At the DD-PBE0 level, N on O's site in amorphous In-Zn oxide (In:Zn = 2:1) (at an O site originally bonded to Zn at 1.98 Å, In at 2.12 Å, In at 2.12 Å, In at 2.59 Å, Fermi level at the conduction band minimum, against ½N2 and ½O2) (remark: a learned potential made the glass; not checked against measurements, and a related check on crystals missed; one site in one model) shows a formation energy (charge +1) of 5.62 eV and a formation energy (charge -1) of 4.03 eV.

According to r2SCAN+rVV10//rev-vdW-DF2, further O atom added to Ir(111) with an existing O coverage of 5.0 atoms nm⁻² (1.61 nm² cell) (remark: the same calculation in rev-vdW-DF2 missed its lab check on clean surfaces) has a formation energy (against H2O(g) and H2(g)) of 0.70 eV.

At the HISS level, the O₂ interstitial in amorphous InGaZnO₄ with a low mass density of 5.24 g cm⁻³ (at a site beside a void where it rests at charge 0 as a triplet O2 molecule, with O bonded to no metal, and O bonded to no metal, Fermi level at the conduction band minimum, against O2 gas) (remark: a learned potential made the glass; not checked against measurements, and a related check on crystals missed; without dispersion; one site in one model; includes a lasting rearrangement of the glass) shows a formation energy (charge -1) of -0.92 eV and a formation energy (charge -2) of -1.38 eV.

At the r2SCAN meta-GGA level, fluorine interstitial defect in amorphous In-Ga-Zn oxide of metal composition In:Ga:Zn = 5:1:6 (at a site where it rests at charge -1 as a fluoride ion, with F bonded to Ga at 1.89 Å, Zn at 2.04 Å, In at 2.51 Å, Fermi level at the conduction band minimum, against ½F2) (remark: a learned potential made the glass; not checked against measurements; one site in one model) shows a formation energy (charge -1) of -2.29 eV.